When Zr$_{3}$Pd$_{2}$PtIn$_{3}$ (P-62m, No. 189) is calculated with r2SCAN meta-GGA, the intensity reflection coefficient at 450 nm is 49 %, the intensity reflection coefficient at 550 nm is 56 %, the intensity reflection coefficient at 633 nm is 58 % and the intensity reflection coefficient at 650 nm is 59 %.
We ran r2SCAN meta-GGA on Ca$_{2}$YPt$_{9}$ (R-3m, No. 166) and found that its intensity reflection coefficient at 450 nm is 55 %, its intensity reflection coefficient at 550 nm is 62 %, its intensity reflection coefficient at 633 nm is 63 % and its intensity reflection coefficient at 650 nm is 64 %.
When SrCa2Al6 (P6/mmm) is calculated with r2SCAN meta-GGA, the intensity reflection coefficient at 450 nm is 48 %, the intensity reflection coefficient at 550 nm is 57 %, the intensity reflection coefficient at 633 nm is 63 % and the intensity reflection coefficient at 650 nm is 64 %.
We ran r2SCAN meta-GGA on La$_{15}$Mg$_{4}$Al (P4/mmm, No. 123) and found that its intensity reflection coefficient at 450 nm is 69 %, its intensity reflection coefficient at 550 nm is 72 %, its intensity reflection coefficient at 633 nm is 69 % and its intensity reflection coefficient at 650 nm is 69 %.
When CaCuSi (I41md) is calculated with r2SCAN meta-GGA, the intensity reflection coefficient at 450 nm is 50 %, the intensity reflection coefficient at 550 nm is 61 %, the intensity reflection coefficient at 633 nm is 60 % and the intensity reflection coefficient at 650 nm is 58 %.
We ran r2SCAN meta-GGA on ScFe$_{2}$BP (I4mm, No. 107) and found that its intensity reflection coefficient at 450 nm is 49 %, its intensity reflection coefficient at 550 nm is 50 %, its intensity reflection coefficient at 633 nm is 52 % and its intensity reflection coefficient at 650 nm is 52 %.
We ran r2SCAN meta-GGA on MgPt$_{2}$AuO$_{6}$ (Cmmm, No. 65) and found that its intensity reflection coefficient at 450 nm is 31 %, its intensity reflection coefficient at 550 nm is 27 %, its intensity reflection coefficient at 633 nm is 23 % and its intensity reflection coefficient at 650 nm is 22 %.
When BaPt2GaGe (P4/nmm) is calculated with r2SCAN meta-GGA, the intensity reflection coefficient at 450 nm is 42 %, the intensity reflection coefficient at 550 nm is 56 %, the intensity reflection coefficient at 633 nm is 54 % and the intensity reflection coefficient at 650 nm is 55 %.
We ran r2SCAN meta-GGA on Nb$_{6}$WMo$_{5}$ (Immm, No. 71) and found that its intensity reflection coefficient at 450 nm is 57 %, its intensity reflection coefficient at 550 nm is 53 %, its intensity reflection coefficient at 633 nm is 57 % and its intensity reflection coefficient at 650 nm is 59 %.
We ran r2SCAN meta-GGA on LaMg4Ag (P-62m) and found that its intensity reflection coefficient at 450 nm is 57 %, its intensity reflection coefficient at 550 nm is 67 %, its intensity reflection coefficient at 633 nm is 67 % and its intensity reflection coefficient at 650 nm is 68 %.
When NbCo2Cu (P4/mmm) is calculated with r2SCAN meta-GGA, the intensity reflection coefficient at 450 nm is 66 %, the intensity reflection coefficient at 550 nm is 67 %, the intensity reflection coefficient at 633 nm is 66 % and the intensity reflection coefficient at 650 nm is 66 %.
We ran r2SCAN meta-GGA on YZrFe$_{4}$ (F-43m, No. 216) and found that its intensity reflection coefficient at 450 nm is 53 %, its intensity reflection coefficient at 550 nm is 56 %, its intensity reflection coefficient at 633 nm is 62 % and its intensity reflection coefficient at 650 nm is 62 %.
When Ca$_{8}$ZnGa$_{2}$ (C2/m, No. 12) is calculated with r2SCAN meta-GGA, the intensity reflection coefficient at 450 nm is 56 %, the intensity reflection coefficient at 550 nm is 54 %, the intensity reflection coefficient at 633 nm is 56 % and the intensity reflection coefficient at 650 nm is 58 %.
When BaCa$_{2}$MgAu$_{4}$ (R-3m, No. 166) is calculated with r2SCAN meta-GGA, the intensity reflection coefficient at 450 nm is 50 %, the intensity reflection coefficient at 550 nm is 58 %, the intensity reflection coefficient at 633 nm is 64 % and the intensity reflection coefficient at 650 nm is 64 %.
We ran r2SCAN meta-GGA on BaCaZn$_{17}$ (R3m, No. 160) and found that its intensity reflection coefficient at 450 nm is 73 %, its intensity reflection coefficient at 550 nm is 72 %, its intensity reflection coefficient at 633 nm is 69 % and its intensity reflection coefficient at 650 nm is 69 %.
When AuSb$_{2}$P (Pmm2, No. 25) is calculated with r2SCAN meta-GGA, the intensity reflection coefficient at 450 nm is 74 %, the intensity reflection coefficient at 550 nm is 66 %, the intensity reflection coefficient at 633 nm is 68 % and the intensity reflection coefficient at 650 nm is 68 %.
We ran r2SCAN meta-GGA on Ti6P2N (C2/m) and found that its intensity reflection coefficient at 450 nm is 51 %, its intensity reflection coefficient at 550 nm is 54 %, its intensity reflection coefficient at 633 nm is 54 % and its intensity reflection coefficient at 650 nm is 54 %.
When Ti$_{3}$IrN (Pm-3m, No. 221) is calculated with r2SCAN meta-GGA, the intensity reflection coefficient at 450 nm is 46 %, the intensity reflection coefficient at 550 nm is 50 %, the intensity reflection coefficient at 633 nm is 50 % and the intensity reflection coefficient at 650 nm is 50 %.
When YTaCo (P4/nmm, No. 129) is calculated with r2SCAN meta-GGA, the intensity reflection coefficient at 450 nm is 52 %, the intensity reflection coefficient at 550 nm is 47 %, the intensity reflection coefficient at 633 nm is 50 % and the intensity reflection coefficient at 650 nm is 50 %.
When Mg$_{2}$MoRh$_{5}$B$_{2}$ (P4/mbm, No. 127) is calculated with r2SCAN meta-GGA, the intensity reflection coefficient at 450 nm is 56 %, the intensity reflection coefficient at 550 nm is 50 %, the intensity reflection coefficient at 633 nm is 49 % and the intensity reflection coefficient at 650 nm is 49 %.
When Ca$_{3}$Sn$_{5}$ (Cmcm, No. 63) is calculated with r2SCAN meta-GGA, the intensity reflection coefficient at 450 nm is 59 %, the intensity reflection coefficient at 550 nm is 64 %, the intensity reflection coefficient at 633 nm is 62 % and the intensity reflection coefficient at 650 nm is 62 %.
We ran r2SCAN meta-GGA on CaMgRh$_{4}$ (F-43m, No. 216) and found that its intensity reflection coefficient at 450 nm is 63 %, its intensity reflection coefficient at 550 nm is 70 %, its intensity reflection coefficient at 633 nm is 74 % and its intensity reflection coefficient at 650 nm is 76 %.
We ran r2SCAN meta-GGA on Rh$_{2}$Ga (P6$_{3}$/mmc, No. 194) and found that its intensity reflection coefficient at 450 nm is 63 %, its intensity reflection coefficient at 550 nm is 65 %, its intensity reflection coefficient at 633 nm is 61 % and its intensity reflection coefficient at 650 nm is 60 %.
We ran r2SCAN meta-GGA on ZrWGe (Pnma, No. 62) and found that its intensity reflection coefficient at 450 nm is 48 %, its intensity reflection coefficient at 550 nm is 51 %, its intensity reflection coefficient at 633 nm is 50 % and its intensity reflection coefficient at 650 nm is 51 %.